Computed values

| Crystal | Symmetry | System | Method | Result |
|---|---|---|---|---|
| Ba5Hg2C | I4/mmm | - | DFT-r2SCAN | density 5.84 g/cm^3; energy relative to competing phases 277 meV/atom; cohesive energy per atom 2.42 eV/atom; DOS at E$_F$ 0.87 per eV per atom |
| Li$_2$InSb | Fm-3m | - | r2SCAN+rVV10 | density 5.03 g/cm^3; energy relative to competing phases 87 meV/atom; cohesive energy per atom 2.60 eV/atom; DOS at E$_F$ 0.02 per eV per atom |
| MnFeNi$_2$B$_4$ | Pm | - | DFT-r2SCAN | density 6.99 g/cm^3; energy relative to competing phases 36 meV/atom; cohesive energy per atom 5.53 eV/atom; DOS at E$_F$ 0.35 per eV per atom |
| Mg$_3$TeO$_6$ (magnesium orthotellurate) | R-3 | temperature: 300, mass of: Mg, mass: 157.2 | Boltzmann equation in r2SCAN, with Mg's mass set to 157.2 | wave-like tunneling fraction of the lattice thermal conductivity at 300 K from the Boltzmann transport equation in r2SCAN with the mass of one element altered 5.56 %; four-phonon contribution to the total scattering rate of heat-carrying phonons at 300 K with one element's mass modified (BTE, r2SCAN) 7.9 %; Λ$_{50}$ at 300 K (phonon BTE, r2SCAN, mass of one element changed) 84.1 nm; κ$_L$ along a at 300 K (BTE, r2SCAN, one element's mass modified) 6.73 W m-1 K-1; b-direction κ$_{ph}$ at 300 K from the Peierls–Boltzmann equation at the r²SCAN level, with one element assigned a different atomic mass 6.73 W m-1 K-1; κ$_{ph}$ ∥ c (300 K, phonon BTE, DFT-r2SCAN, modified mass for one element) 6.04 W m-1 K-1 |
| Rh$_2$Ir | Pnma | - | DFT-HSE06 | heat of formation -0.02 eV/atom |
| SrCaAuBi | P4/nmm | - | r2SCANh | magnetization M 0.00 μ_B/atom |
| KHf$_2$Ni$_2$Bi$_2$Sb | P3m1 | - | DFT-r2SCAN | density 8.81 g/cm^3; cohesive energy per atom 4.27 eV/atom |
| BeGa$_2$O$_4$ | Pnma | - | G0W0@r2SCAN (with r2SCAN's spin-orbit coupling added) | smallest direct bandgap in single-shot GW (G₀W₀) with spin–orbit effects 6.27 eV; lowest direct bandgap relative to the fundamental bandgap (one-shot GW with spin-orbit interaction) 0.00 eV |
| ThSnN | P4/nmm | - | r2SCAN+rVV10 | volume per atom 22.9 Å3/atom |
| Zr$_3$SiC$_2$ | P6$_3$/mmc | - | phonons alone in r2SCAN, at 300 K | electron mean free path λ at 300 K (r2SCAN, with any SOC correction) 5.8 nm; phonon-limited electrical resistivity at 300 K 31.38 uOhm cm |
| Hf$_2$BeB$_3$ | P-6m2 | - | DFT-r2SCAN | volume per atom 10.5 Å3/atom |
| KGaTe$_2$ | C2/c | - | r2SCAN+rVV10 | magnetization M 0.00 μ_B/atom |